{"formula": "TiNbGa6", "sg": "P4/mmm", "xc": "SevenNet-0 (machine-learned potential)", "remark": "without LO-TO splitting", "ω_max(Γ) [1/cm]": 246}
{"formula": "ZrCl4", "sg": "I-42m", "case": "at 4 GPa", "xc": "rVV10", "remark": "without LO-TO splitting", "ω_max(Γ) [1/cm]": 411}